manganese iron germanide Mn4FeGe [Cmmm, #65], (010) surface by RPBE => DFT-RPBE adsorption energy E_ads of N -1.38 eV
Hf2Cu2Ga3 [Cmmm], (010) surface by RPBE => DFT-RPBE adsorption energy E_ads of N -1.33 eV
intermetallic Fe5Ga3 (221) surface [Cmmm, #65] by RPBE => DFT-RPBE adsorption energy E_ads of N -0.23 eV
Hf3 N2 Si1 (10-10) surface [P63/mmc, #194] by RPBE => DFT-RPBE adsorption energy E_ads of N -1.40 eV
hafnium zirconium nitride Hf3ZrN2 [Pm, #6], slab: large by RPBE (remark: −2.84 eV and −2.16 eV on other faces) => DFT-RPBE adsorption energy E_ads of N -3.28 eV
intermetallic Y12Ni6Bi (110) surface [Im-3, #204] by RPBE => DFT-RPBE adsorption energy E_ads of N -1.86 eV
CoAsS [Pmn21], (110) surface by RPBE => DFT-RPBE adsorption energy E_ads of N 2.13 eV
intermetallic Th2Co2Tl (010) surface [Cmmm, #65] by RPBE => DFT-RPBE adsorption energy E_ads of N -1.09 eV